DFT results

According to r2SCAN+rVV10, the reaction O-H* + Ru(EtCp)2 → O-Ru(EtCp)* + EtCpH (Ru(EtCp)2 = bis(ethylcyclopentadienyl)ruthenium) at a full inhibitor layer of butyl(dimethylamino)dimethylsilane (bound by SiMe2(nBu)(NMe2) + H* → SiC6H15* + C2H7N; 2.1 per nm²) on a-SiO2 slab with 4.1 surface OH per nm² (in-plane cell area 1.45 nm²) (remark: an unconfirmed saddle; one patch of a glass that a learned potential made; the slab has a lower form) has a Bader charge of the reacting O atom at the transition state of -1.43 e, a Bader charge of the reacting H atom at the transition state of 0.44 e, a Bader charge of the reacting Ru atom at the transition state of 0.79 e and a Bader charge of the reacting C atom at the transition state of -0.19 e.